hexagonal close-packed Ni, +3% axial strain along [0001] at fixed cross-section | PBEsol+DMFT | maximum dynamically screened moment of a d shell in the paramagnetic state 0.340 μ_B | maximum short-time (τ = 0) d-shell moment 1.043 μ_B | m*/m_band 2.366